Simulation summary

Compound & Case & Method & Remark & Result \\
\hline
a bilayer of GaSe-type Ga2SeTe (Te-Ga-Ga-Se from the bottom) on SnSe2 sliding from AbC AbbA to AbC BccB stacking & sites lettered from the bottom, anions in capitals, strained to a common lattice & HSE06-D3(BJ) on r²SCAN+rVV10 geometries & not checked against measurements & change in the electrostatic potential step (top vacuum minus bottom vacuum) -1.9 mV; 2D switchable OOP polarization (half the absolute change in dipole moment per area) 0.008 pC/m \\
bilayer of GaSe-type Ga2SSe (S-Ga-Ga-Se from the bottom) sliding from AbbA BaaB to AbbA CbbC stacking & sites lettered from the bottom, anions in capitals & HSE06-D3(BJ) on r²SCAN+rVV10 geometries & not checked against measurements & change in the electrostatic potential step (top vacuum minus bottom vacuum) 7.9 mV; 2D switchable OOP polarization (half the absolute change in dipole moment per area) 0.035 pC/m \\
bilayer of α-In2Se3-type Al2Se3 (fourfold side down) sliding from AbBcA BaAcB to AbBcA CbBaC stacking & sites lettered from the bottom, anions in capitals & r²SCAN+rVV10 & not checked against measurements; rough, as the gap is nearly or fully closed & change in the electrostatic potential step (top vacuum minus bottom vacuum) 4.5 mV; 2D switchable OOP polarization (half the absolute change in dipole moment per area) 0.020 pC/m; interlayer binding energy (in AbBcA BaAcB stacking) 15.31 meV/Å²; peak interlayer shear stress (out of AbBcA BaAcB stacking) 270 MPa \\
antiparallel bilayer of H-WTe2 on ZrS2 sliding from AbC AcA to AbC BaB stacking & sites lettered from the bottom, anions in capitals, strained to a common lattice & r²SCAN+rVV10 & not checked against measurements; rough, as the gap is nearly or fully closed & change in the electrostatic potential step (top vacuum minus bottom vacuum) -1.4 mV; 2D switchable OOP polarization (half the absolute change in dipole moment per area) 0.006 pC/m; interlayer binding energy (in AbC AcA stacking) 20.56 meV/Å²; sliding barrier (out of AbC AcA stacking) 31.79 meV per unit cell; sliding barrier per area (out of AbC AcA stacking) 2.827 meV/Å²; energy barrier for layer sliding, leaving AbC BaB stacking 3.10 meV per unit cell \\
bilayer of GaSe-type In2SSe (S-In-In-Se from the bottom) on InSe sliding from AbbA BaaB to AbbA CbbC stacking & sites lettered from the bottom, anions in capitals, strained to a common lattice & HSE06-D3(BJ) on r²SCAN+rVV10 geometries & not checked against measurements & change in the electrostatic potential step (top vacuum minus bottom vacuum) 28.6 mV; 2D switchable OOP polarization (half the absolute change in dipole moment per area) 0.127 pC/m \\
ZrSSe over SnSe2 (S, Zr and Se planes from the bottom up) under AbC AcB-to-AbC BaC sliding & sites lettered from the bottom, anions in capitals, strained to a common lattice & HSE06-D3(BJ) on r²SCAN+rVV10 geometries & not checked against measurements & change in the electrostatic potential step (top vacuum minus bottom vacuum) -0.1 mV; 2D switchable OOP polarization (half the absolute change in dipole moment per area) 0.001 pC/m \\
SnSSe over HfSe2 (S, Sn and Se planes from the bottom up) under AbC AcB-to-AbC BaC sliding & sites lettered from the bottom, anions in capitals, strained to a common lattice & HSE06-D3(BJ) on r²SCAN+rVV10 geometries & not checked against measurements & change in the electrostatic potential step (top vacuum minus bottom vacuum) -76.6 mV; 2D switchable OOP polarization (half the absolute change in dipole moment per area) 0.339 pC/m \\